First-principles data

Task: estimate the mTASK result for PdTl2BrCl5 [I4mm].
Answer: electron effective mass 0.99 m_e

Task: estimate the LDA+U result for trigonal Ba$_2$Zn$_2$O$_2$SeTe [P3m1, no. 156].
Answer: electron effective mass 0.21 m_e

Task: estimate the DFT (PBEsol) result for CrFeCoGa [F-43m].
Answer: elastic stiffness constant C$_{12}$ 209.0 GPa, elastic stiffness constant C$_{44}$ 125.9 GPa, largest atomic spin magnetic moment 1.444 Bohr magnetons and Hill-averaged Poisson ratio 0.371

Q: What does HSE06 hybrid DFT give for Br substituting for S (5-fold site) in Mn2SnS4 [Cmmm] (1 in 16) (remark: doubtful)?
A: The total spin moment m$_s$ of the cell is 0.250 Bohr magnetons and the largest atomic spin magnetic moment is 4.475 Bohr magnetons.

Q: What does HSE06 hybrid DFT give for the (0001) surface plane of hexagonal Sr$_3$CoC$_3$N$_3$ [P6$_3$/m, no. 176] (8.0 Å thick layer)?
A: The calculated band gap E$_g$ is 0.6 eV.

Q: What does DFT (PBEsol) give for the (11$\bar{2}$0) surface plane of hexagonal Co$_3$Zn [P$\bar{6}$m2, no. 187] (5.0 Å thick layer)?
A: The calculated band gap E$_g$ is 0.0 eV.

Q: What does HISS give for a neutral Pd vacancy (site 6 of 7) in Pt2Pd13 [P-1] (30-atom cell)?
A: The density of states N(E) averaged over approximately E$_F$ ± 0.4 eV is 1.112 states/eV per atom.

Task: estimate the PBEsol+SOC result for Mo on the Ti site in C15 TiCr$_2$ (site fraction 1/8).
Answer: density of states N(E) averaged over approximately E$_F$ ± 0.4 eV 0.681 states/eV per atom

Q: What does r2SCAN meta-GGA give for the (001) surface plane of monoclinic MnPt$_6$Ni$_5$ [P2/m, no. 10] (12.9 Å thick layer)?
A: The net magnetization is 0.9 μB per atom.

Task: estimate the r2SCAN meta-GGA result for monoclinic V$_2$Al$_3$ [C2/m, no. 12].
Answer: density of states N(E) averaged over approximately E$_F$ ± 0.4 eV 0.410 states/eV per atom

Q: What does r²SCAN+SOC give for the (110) surface plane of cubic Cs$_2$TcBr$_6$ [Fm$\bar{3}$m, no. 225] (3.7 Å thick layer) (remark: doubtful: it includes the strain energy of another functional's geometry)?
A: The surface energy is 0.1 J/m2.

Q: What does r²SCAN+rVV10 give for monoclinic Hf$_3$S$_5$Se [Cm, no. 8] (remark: doubtful)?
A: The electron effective mass is 0.59 m_e.

Q: What does HSE06 hybrid DFT give for the (11$\bar{2}$0) surface plane of rhombohedral CrNbCN [R3m, no. 160] (9.2 Å thick layer)?
A: The net magnetization is 0.5 μB per atom.

Q: What does DFT (PBEsol) give for the (11$\bar{2}$0) surface plane of trigonal SrIrCoO$_6$ [P312, no. 149] (10.1 Å thick layer)?
A: The average nearest-neighbour interatomic distance is 1.880 Å, the z$_{max}$ − z$_{min}$ of the slab's atomic positions is 9.868 Å and the shortest interatomic contact is 1.659 Å.

Task: estimate the r2SCAN meta-GGA result for the (11$\bar{2}$0) surface plane of AlB2-type BaGa$_2$ (17.5 Å thick layer).
Answer: density of states N(E) averaged over approximately E$_F$ ± 0.2 eV 0.739 states/eV per atom

Task: estimate the HSE06 hybrid DFT result for a neutral As vacancy (next to 4 In) in rhombohedral In$_2$Al$_3$PAs$_4$ [R3m, no. 160] (40-site supercell, all Δμ = 0 relative to the elemental phases) (remark: doubtful: it includes the strain energy of another functional's geometry).
Answer: formation energy E$_f$ 2.6 eV

Q: What does HSEsol give for a neutral Rh antisite on the Al site (14-fold site) in tetragonal Rh$_3$Ni$_3$Cu$_2$Al$_8$ [P4/mmm, no. 123] (32-atom simulation cell)?
A: The density of states N(E) averaged over approximately E$_F$ ± 0.4 eV is 0.310 states/eV per atom.

Task: estimate the DFT (PBEsol) result for NbPtCuNi3 [R3m].
Answer: ΔE$_f$ -0.3 eV atom⁻¹

Q: What does HSE06 hybrid DFT give for the (010) surface of AgCu2GaS4 [Pmn21] (12.7 Å film) (remark: doubtful: it includes the strain energy of another functional's geometry)?
A: The surface energy is 0.4 J/m2.

Q: What does PET-OMat-S (machine-learned potential) give for the (110) surface of Pt2Pd3Cu [P4/mmm] (7.8 Å film)?
A: The surface energy is 1.7 J/m2.

Q: What does r2SCAN meta-GGA give for the (001) surface plane of orthorhombic Ba$_2$Si (dibarium silicide) [Pnma, no. 62] (14.9 Å thick layer)?
A: The surface energy is 0.4 J/m2.

Task: estimate the mBEEF result for orthorhombic RuRhPtAl$_3$ [Amm2, no. 38].
Answer: calculated band gap E$_g$ 0.0 eV

Task: estimate the r²SCAN+D3(BJ) result for monoclinic PtPdSe$_3$S [Cm, no. 8].
Answer: average volume per atom 22 A^3/atom

Task: estimate the DFT (PBEsol) result for the (100) surface plane of tetragonal AlHfNbO$_6$ [P4$_2$nm, no. 102] (9.3 Å thick layer).
Answer: IP 7.6 eV